At the r²SCAN+rVV10 level, KOsONCl$_{5}$ in P2$_{1}$/m, No. 11 shows an E$_{f}$ of -1.0 eV per atom.